DFT results

hexagonal Ba5Al6 [P-6m2, hexagonal], Ba_i^{0} center, Al-rich limit, 33-atom supercell
functional: r2SCAN+D4
defect formation energy: 2.30 eV

tetragonal TaAl [I41/amd, tetragonal], Ga_Al center, 1 of 18 replaced
functional: DFT (PBEsol)
substitution energy E_sub: 0.04 eV

ordered AlP0.6As0.4, (010)-oriented slab, t_film ≈ 8 Å, surface ∥ parent {110}_cubic, outermost As → Sb
functional: HISS
theoretical minimum direct band gap: 2.227 eV

Zr6AlTe2 [P31m]
functional: r2SCAN-L
near-Fermi-level density of states (DOS, window half-width ≈ 0.4 eV): 0.775 states/eV per atom

monoclinic ordered Cs0.6Rb0.4I(100) surface [C2/m, monoclinic], 7.6 Å thick film
functional: DFT-LDA
electron affinity: 2.23 eV

monoclinic Ag2CdSnSe4 [Pm, monoclinic], Sn_Cd^{0} center, periodic cell with 32 atoms
functional: DFT (r2SCAN)
average outward movement of the atoms coordinating the defect site: -0.062 Å
maximum atomic displacement in the host lattice: 0.579 Å

cubic MgFeIr2(110) surface [Fm-3m, cubic], 6.4 Å thick film
functional: hybrid DFT (HSE06)
near-Fermi-level density of states (DOS, window half-width ≈ 0.2 eV): 0.452 states/eV per atom
spin polarization ratio near the Fermi energy: 7.98 %
largest local magnetic moment (spin contribution): 3.648 μB

trigonal CoAu2AgIn [P3m1, trigonal]
functional: PBEsol+DMFT
largest long-lived d-shell local moment in the paramagnetic state: 1.433 μB
largest equal-time local magnetic moment of any d shell: 1.771 μB
mass enhancement factor: 4.711

GaAlP2 [R-3m]
functional: DFT (PBEsol)
heat of formation: -0.29 eV per atom

orthorhombic FeCo3Pt2Ni6 [Immm, orthorhombic]
functional: r2SCAN+rVV10
near-Fermi-level density of states (DOS, window half-width ≈ 0.4 eV): 0.812 states/eV per atom
spin polarization ratio near the Fermi energy: -64.71 %
largest local magnetic moment (spin contribution): 3.138 μB

orthorhombic InSbSe3 [Cmc21, orthorhombic], freestanding sheet, 1 layer thick
functional: SCAN
CBM effective mass: 0.28 m0

LaYSiO5 [Pc]
functional: DFT (PBEsol)
arithmetic mean of the Voigt and Reuss shear moduli: 46.15 GPa
isotropic Young's modulus in the Voigt–Reuss–Hill (VRH) scheme: 121.3 GPa
Poisson's ratio from the Hill-averaged bulk and shear moduli: 0.314